## low-density non-crystalline InGaZnO4 (mass density 4.75 g/cm³), O atom (bonded to 2 Ga and 1 Zn; 3.99 Å from the defect) at an O vacancy (charge +2; the missing O was bonded to 2 In and 1 Zn; nearest metals Zn at 2.4 Å, Zn at 2.8 Å, In at 2.9 Å, Ga at 3.9 Å and Zn at 4.0 Å)
r²SCAN results
remark: not checked against measurements; a learned potential made the glass; includes a lasting rearrangement of the glass; without the cell's charged background, about 0.2 eV higher per unit of positive charge; with the core hole its sign may differ
initial-state contribution to the O 1s binding energy shift from the average over O atoms in the defect-free film: 0.43 eV
O 1s binding energy shift in the initial-state approximation, relative to the same atom without the defect: -0.10 eV